Computed values

## C2Cl4N3P (space group Cmcm), +1% biaxial strain in the (001) plane, other dimensions held
r²SCAN+D3(BJ) results
remark: doubtful
effective mass of electrons: 4.68 m_0

## NbVPd6 (space group P-6m2)
DFT-LDA results
magnetic moment: 0.15 μB per atom

## AgAlSiTe4 (space group #82), +0.8% [001] uniaxial strain
LAK results
effective mass of electrons: 0.55 m_0

## PbCd4Se5 (space group #44), -1.5% [001] uniaxial strain
TM results
computed energy band gap: 1.36 eV

## Na2ZnSiSe4 (space group I-4), at 6 GPa
r²SCAN results
atomic volume: 21.6 Å^3/atom

## Ag3AuZn2O8 (space group #2)
GGA-PBEsol results
atomic volume: 11.6 Å^3/atom

## BaMgAg2V2O8 (space group #147)
r²SCAN results
effective mass of electrons: 3.55 m_0

## spinel Ni3S4
r²SCAN results
lattice parameter along the a axis: 9.386 Å
mass density: 4.888 g/cm³
average nearest-neighbour interatomic distance: 2.196 Å
shortest S–neighbor distance in the first coordination shell: 2.166 Å
largest S–ligand distance in the first coordination shell: 2.272 Å
experimental value: a = 9.46 Å (cubic), density 4.7 g/cm³

## MgMnF6 (space group #149)
mTASK results
remark: doubtful
effective mass of electrons: 3.86 m_0

## NbCo2 (space group #194), (0001) in-plane biaxial strain of -1.6%
HSE results
remark: doubtful
magnetic moment: 1.41 μB per atom

## CsNa4LiBi2 (space group P3m1)
GGA-PBEsol results
heat of formation: -0.37 eV atom⁻¹

## Al5PSb4 (space group I-4)
HSE results
remark: doubtful
effective mass of electrons: 0.33 m_0